Computed values

RPBE on rescaled r2SCAN geometries gives an unsupported (111) film with a thickness of 0.62 nm, made of NiSi2 (nickel silicide) in Fm-3m, cubic (6 atomic layers, Si termination top and bottom, bulk-truncated d12(Si–Ni) = 0.78 Å, ordered F adatoms (8 nm⁻²) on the top face only, 300 K, I ∥ [1-21]) (remark: not checked against measurements) a G_ball/W of 5.56 G₀/nm, an area-specific ballistic conductance G_bal/A of 0.681 ×10¹⁵ S/m², a ratio of ballistic conductance per cross-sectional area to that of the bulk of 1.10 and a conductivity relative to bulk at the same constant relaxation time of 1.08.
ωB97M-V//ωB97X-D3(BJ) gives the reaction of Rh(CH2CHCH2)3 with N2H4 to form Rh(CH2CHCH2)2(NH2NH) and CH3CHCH2 in the gas phase an Eckart transmission coefficient for the highest-energy transition state at 100 °C of 2.8, an Eckart transmission coefficient for the highest-energy transition state at 200 °C of 1.8, an Eckart transmission coefficient for the highest-energy transition state at 300 °C of 1.5 and an Eckart transmission coefficient for the highest-energy transition state at 400 °C of 1.4.
vdW-DF2 gives benzotriazole adsorbed on Ru(0001), with a quarter layer of O in hcp hollows (2×2) (coverage 0.99 × 10¹⁴ cm⁻², molecular state) a shortest bond from adsorbate N to surface Ru of 2.19 Å.
RPBE//rev-vdW-DF2 gives the reaction Pt(MeCp)(CH3)2* → Pt(MeCp)(CH3)* + CH3* on Pt(111) (remark: this method puts whole depositions too far uphill) a surface reaction energy ΔE, each adsorbate in its own cell of -0.28 eV.
r2SCAN + Boltzmann transport with a constant mean free path gives TlCu6S4 (thallium copper sulfide) in I4/mmm, tetragonal (DFT-r2SCAN optimised crystal structure) (remark: this method missed its lab check; so anisotropic that a polycrystal's value can lie far from the mean) a 295 K Hall concentration (unsigned, from the mean Hall coefficient) of 0.839 ×10²² cm⁻³ and a μ_Hall/ℓ (T = 295 K, MFP ℓ in nm) of 2.06 cm²/(V s).
rev-vdW-DF2 predicts that the clean α-Al2O3(0001) surface with an adsorbed Sn_5 cluster (without surface reaction) (remark: the same calculation in r2SCAN+rVV10 missed its lab check; the flat form isn't level) has an energy of the heaped or upright form less the flat-lying form of 0.09 eV.
rev-vdW-DF2 predicts that the surface reaction Ti(NH2)(HI)I3_ads → Ti(NH2)I3_ads + HI_ads at the N/Ti-terminated (100) surface of TiN (remark: this method missed its lab check; a pose with a barely broken bond is lower; the path may rise further; only an estimate, as no saddle converged) has an Ea from the adsorbed reactant of 0.00 eV.
HSE06 (partly with r2SCAN force constants) + T-matrix and Boltzmann transport predicts that a substitutional S dopant in cubic diamond (C) (charge q = 0, n_def = 1×10²⁰ cm⁻³) (remark: the same calculation in r2SCAN missed its lab check; from a small supercell, whose images affect the defect strongly; the force constants are rough) has a lattice contribution to the thermal conductivity at 200 K of 924 W m⁻¹ K⁻¹, a lattice contribution to the thermal conductivity at 400 K of 440 W m⁻¹ K⁻¹ and a lattice contribution to the thermal conductivity at 600 K of 389 W m⁻¹ K⁻¹.
r²SCAN gives a Ni dopant on a B site in c-BN a shortest Ni–N separation, defect charge 0 of 1.78 Å, a Δr(Ni) from the lattice site, q = 0 of 0.01 Å, a shortest Ni–N separation, defect charge -1 of 1.79 Å, a Δr(Ni) from the lattice site, q = -1 of 0.09 Å, a shortest Ni–N separation, defect charge -2 of 1.81 Å and a Δr(Ni) from the lattice site, q = -2 of 0.01 Å.
r2SCAN-D4//PBE0-D3(BJ) predicts that the gas-phase reaction PH2(NEt2) → PH2 + NEt2 (remark: not checked against measurements) has a bond strength as the dissociation enthalpy at T = 298 K of 239.8 kJ mol⁻¹.
r2SCAN on HSE06 geometries gives a Ru interstitial defect in monoclinic HfO2 in P2_1/c, monoclinic (charge +3, spin 1/2, about Ci symmetry, nucleus: Hf with 7 O at 2.03 to 2.22 Å, 3.83 Å from the atom with the most spin, mean of 2 alike) (remark: hardly checked against measurements for such a metal; the isotropic part lacks core polarization) an isotropic hyperfine coupling constant of ¹⁷⁷Hf of 7.89 MHz and a ¹⁷⁷Hf anisotropic hyperfine parameter b (A∥ = a + 2b) of 0.96 MHz.
HISS gives interstitial Cl in amorphous InGaZnO4 (cooled at 270 K/ps) (Fermi level at the conduction band minimum, against ½Cl2) (remark: a learned potential made the glass; not checked against measurements) a σ of the defect formation energy E^f over all sampled sites for q = -1 of 0.37 eV.
r2SCAN + spin-orbit coupling + Boltzmann transport with a constant mean free path predicts that Mo2GaC MAX phase in P63/mmc (r2SCAN structure) (remark: the same calculation in r2SCAN missed its lab check; the mean Hall coefficient's sign depends on the scattering that is assumed; so anisotropic that a polycrystal's value can lie far from the mean) has a low-field ordinary Hall constant at 295 K for a field applied along the a direction (positive if hole-like) of -0.846 ×10⁻¹⁰ m³/C, a normal Hall coefficient at 295 K in a weak magnetic field parallel to c (negative for n-type conduction) of 0.388 ×10⁻¹⁰ m³/C and a direction-averaged ordinary low-field Hall coefficient RH at 295 K (negative for electrons) of -0.435 ×10⁻¹⁰ m³/C.
RPBE on r2SCAN geometries gives Ta-site Mg in amorphous Ta50N32O18 (arithmetic mean over sites) (remark: not checked against measurements; a learned potential made the glass) an energy of substitution with Mg and Ta chemical potentials taken from the bulk elements of 0.21 eV.
HSE predicts that the Ba-Pb compound BaPb in Cmcm, orthorhombic (structure optimized with r2SCAN, axes chosen so that b > a > c) has an a-axis ρ₀λ figure of merit in the constant-mean-free-path approximation of 55.6 ×10⁻¹⁶ Ω m², a product of bulk resistivity and electron mean free path for current along b, with constant mean free path of 180 ×10⁻¹⁶ Ω m², a resistivity–mean free path product for transport along c, constant-λ approximation of 40.4 ×10⁻¹⁶ Ω m² and a resistivity scaling figure of merit ρλ (constant-λ approximation, from orientation-averaged σ) of 62.1 ×10⁻¹⁶ Ω m².
r²SCAN gives a P interstitial in zinc-blende GaP (charge +1, atom: P with 1 P at 2.19 Å and 3 Ga at 2.35 to 2.45 Å, bonded to the defect's own P) a ground-state q_Bader(P) of -0.58 e and a Bader charge difference Δq of P (defective minus pristine crystal) of 0.22 e.
r²SCAN gives an O atom (bonded to 2 Ga and 1 Zn; 2.84 Å from the defect) at an O vacancy holding one H (charge +1; as H on metal; the missing O was bonded to 2 Ga and 1 Zn; nearest metals Ga at 1.8 Å, Ga at 2.1 Å, Ga at 3.2 Å, Zn at 3.4 Å and Zn at 3.4 Å) in non-crystalline In–Ga–Zn oxide with [In]:[Ga]:[Zn] = 1:1:2 (remark: not checked against measurements; a learned potential made the glass; includes a lasting rearrangement of the glass; without the cell's charged background, about 0.2 eV higher per unit of positive charge; with the core hole its sign may differ) an initial-state oxygen 1s core-electron binding energy minus its mean value in the film without defects of -0.31 eV and an initial-state oxygen 1s core-electron binding energy minus that of the same atom without the defect of 0.41 eV.
r²SCAN gives an O atom (neighbours Ga at 1.89 Å (which has 5 O), Ga at 1.89 Å (4 O), Ga at 2.00 Å (4 O); 3.71 Å from the defect) at an O vacancy holding two H (charge 0; as two H on metals; the missing O was bonded to 2 Ga and 1 Zn; nearest metals Ga at 1.8 Å, Zn at 1.9 Å, Ga at 2.2 Å, Zn at 3.2 Å and Ga at 3.2 Å) in a-GaZnO (Ga:Zn = 1:1) (remark: not checked against measurements; a learned potential made the glass; with the core hole its sign may differ) an initial-state oxygen 1s core-electron binding energy minus its mean value in the film without defects of 0.17 eV and an initial-state oxygen 1s core-electron binding energy minus that of the same atom without the defect of 0.92 eV.
PBEsol (partly with r2SCAN force constants) + T-matrix and Boltzmann transport predicts that a Cu interstitial defect in B4 ZnO (defect charge +1, concentration 1e20 cm⁻³, carrier-phonon scattering not included) (remark: the same calculation in r2SCAN missed its lab check on dopants that give free carriers; the defect's scattering is probably a little low; the longest shear waves are probably too slow) has a mode-averaged phonon-defect scattering rate at 0.5 THz with only the interatomic force constants (IFCs) perturbed of 0.036 ns⁻¹ and a mode-averaged phonon-defect scattering rate at 1 THz with only the interatomic force constants (IFCs) perturbed of 0.78 ns⁻¹.
ωB97X-D3(BJ) predicts that the gas-phase reaction Mo(cyclo[CH2CHCHCHCHCHCH])(CO)2 + SiH3OH → MoH(cyclo[CH2CHCHCHCHCHCH])(OSiH3)(CO)2 (second reactant: a molecular model of a lone silanol, in its smallest model; surface modeled: silica) has a hydrogen–oxygen distance across the broken bond in the product of 3.51 Å, a Mayer bond order of the broken H-O bond in the product of 0.00, a length of the newly formed Mo–H bond in the product of 1.69 Å, a Mayer bond order of the new Mo-H bond in the product of 0.80, a length of the newly formed Mo–O bond in the product of 2.08 Å and a Mayer bond order of the new Mo-O bond in the product of 0.71.
r2SCAN+rVV10 predicts that a (111) slab in vacuum with 5 cation layers cleaved from bulk cubic ZrO2 (space group P-43m) (at -1.5% biaxial strain, bare, held to its symmetry) (remark: not checked against measurements; keeps its phase only while its symmetry is held) has a mean d(M–O_3c) at the P⁻ surface of 2.21 Å, a mean Bader charge on O atoms coordinated to 3 cations on the negatively poled surface of -1.34 e, a mean d(M–O_4c) at the P⁻ surface of 2.19 Å and a mean Bader charge on O atoms coordinated to 4 cations on the negatively poled surface of -1.35 e.
HSE gives a Si dopant on a Mo site in 2H-MoS2 in P6_3/mmc, hexagonal a highest stable charge state of 0.00 e and a q_min (lowest stable charge state) of -2 e.
CCSD(T)//ωB97X-D3(BJ) gives the polar dissociation of an isolated BiCl3 molecule to BiCl2⁺ and Cl⁻ by electron impact (remark: not checked against measurements) a thermochemical threshold Eth(0 K) of 7.82 eV.
r2SCAN+rVV10 gives a full inhibitor layer of iodoethane (bound by EtI → C2H5* + I*) on bare Cu(111) (1.48 nm² cell, 2.7 molecules per nm²) a mean carbon-copper bond length to the surface of 2.26 Å, a mean net Bader charge of the largest adsorbed fragment per molecule of -0.33 e and a Δμz of the cell relative to the uninhibited surface, with z along the outward normal and positive meaning positive end outward of 0.63 e Å.
RPA@PBEsol//r2SCAN+rVV10 gives acetic acid adsorbed on Si(100)-(2×1), with one OH and one H on each dimer, and every OH on the same side of the row (coverage 0.85 × 10¹⁴ cm⁻², molecular state) (remark: not checked against measurements; at best metastable, as a reacted form is lower in r2SCAN+rVV10) an adsorption energy (negative if bound) of -0.62 eV.
DFT-LDA gives wurtzite AlN with Mg on 16.7% of the cation sites and Hf on 16.7% of the cation sites (stress-free, one quasi-random Al32Mg8Hf8N48 cell) (remark: not checked against measurements) an a-axis lattice constant of 3.219 Å and a c of 4.985 Å.
PBE0-D3(BJ)//ωB97X-D3(BJ) gives dissociative electron attachment to gas-phase GeH2I yielding H⁻ and GeHI (remark: not checked against measurements) a thermochemical threshold Eth(0 K) of 1.36 eV.
r2SCAN + a Boltzmann size-effect model predicts that L12 Cu3Au (single-crystalline, specularity parameter p = 0, average over crystal orientations) (remark: not checked against measurements; its bulk resistivity comes from a calculation that missed its lab check) has a resistivity of a 5 nm wide square wire at 295 K of 21.3 μΩ·cm, a resistivity of a 10 nm wide square wire at 295 K of 12.3 μΩ·cm, a resistivity of a 20 nm wide square wire at 295 K of 7.67 μΩ·cm and a resistivity of a 50 nm wide square wire at 295 K of 4.85 μΩ·cm.
r2SCAN+rVV10 predicts that non-crystalline SiO2 (remark: a learned potential made the glass) has a ρ of 2.24 g/cm^3.
r2SCAN+rVV10 gives TiO2 in the rutile structure ((101)-oriented film under -2% biaxial strain, space group P21/c) (remark: not checked against measurements) a strain-induced energy change ΔE from the zero-stress state of 32.1 meV per formula unit and an average in-plane stress (tensile positive) of -8.6 GPa.
rev-vdW-DF2 gives the surface reaction MoO2Br2_ads → MoOBr2_ads + O_ads on single-crystal Mo(111) (remark: this method missed its lab check; it probably has a faster way to split) an Ea from the adsorbed reactant of 0.76 eV and a TS energy vs. gas-phase reactant of -5.70 eV.
ωB97M-V gives the gas-phase reaction WOBr4 + NH3 → WOBr3(NH2) + HBr (remark: not checked against measurements; the program warned about an electronic state; the barrier from the reactants' complex may be much higher) a ΔH‡ (298 K), one step, relative to separated reactants of 60.9 kJ mol⁻¹, a one-step Gibbs activation energy at 298 K and 1 bar with respect to the free reactants of 105 kJ mol⁻¹, a one-step Gibbs activation energy at 500 K and 1 bar with respect to the free reactants of 135 kJ mol⁻¹, a one-step Gibbs activation energy at 700 K and 1 bar with respect to the free reactants of 166 kJ mol⁻¹ and an entropy change from separated reactants to the transition state of one step (298 K, 1 bar) of -147 J/(mol K).